Calculated properties

Mg2Ti2Au2AgZn in P-4m2 | rVV10 | E_f -0.3 eV/atom